When a (100)-oriented α-La2S3 surface is calculated with r2SCAN, the E_surf is 0.5 J/m2.
When a (11-26)-oriented LaBiO3 surface (No. 161) is calculated with r2SCAN, the E_surf is 0.7 J/m2.
We ran r2SCAN on a (010)-oriented CaReN3 surface (No. 15) and found that its E_surf is 0.8 J/m2.
We ran r²SCAN+rVV10 on a (211)-oriented SrInBi2 surface (No. 123) (remark: perhaps lowered by a distortion) and found that its E_surf is 0.5 J/m2.
We ran r2SCAN on a (10-14)-oriented ternary skutterudite Rh2Ge3S3 surface (No. 148) and found that its E_surf is 1.1 J/m2.
We ran r²SCAN+rVV10 on a (310)-oriented MgZn2Te3 surface (No. 44) and found that its E_surf is 0.6 J/m2.
When the (010) surface of Hf7ZrO16 (P1) is calculated with r2SCAN, the E_surf is 1.4 J/m2.
We ran r²SCAN+D4 on a (20-1)-oriented monoclinic NbTe2 surface (No. 12) and found that its E_surf is 0.2 J/m2.